{"compound": "amorphous SiO2 with 4.1 OH per nm²", "system": "reaction [C4H7O2]* + MoCl5 → Cl* + [C4H7O2]MoCl4 at a full inhibitor layer of butanoic acid (bound by nPrCOOH + OH* → C4H7O2* + H2O; 3.4 per nm²), less one molecule per cell,, 1.45 nm² cell, gas at 10 Pa", "method": "transition-state theory on optB88-vdW//r²SCAN+rVV10", "remark": "not checked against measurements; one patch of a glass that a learned potential made; the slab has a lower form; with estimated vibrations", "log10 of the rate constant from the adsorbed state in s⁻¹ at 400 °C": -0.7}